First-principles data

- tetragonal TmMg5Tl3 intermetallic in I4mm: r2SCAN volume 23.5 Å³/atom
- tetragonal MnFePd2Pt intermetallic in I41/amd: r2SCAN density 11.94 g/cm³, cohesive energy 4.71 eV/atom, states at Fermi level 0.571 per eV per atom